compound	theory	remark	result
gaseous RuI	r²SCAN-D4//PBE0-D3(BJ)	spin-orbit coupling is treated only roughly	BS-doublet energy relative to the quartet state 60.8 kJ mol⁻¹
pseudomorphic Nb film on Fe(100)	r²SCAN+rVV10	-	equibiaxial mismatch strain ε$_{xx}$ = ε$_{yy}$ relative to the film's own bcc (100) (tensile > 0) -13.3 %; biaxial misfit strain relative to fcc (100) at equal atomic volume (tensile positive) -2.7 %